DFT results

cubic Ta₂Al₂Cu₃LaO₁₂ (space group Pn-3) | r2SCAN | average volume per atom 10 A^3/atom
trigonal Ga₂ZnNi₃ (space group P-3m1) | r2SCAN | average volume per atom 12 A^3/atom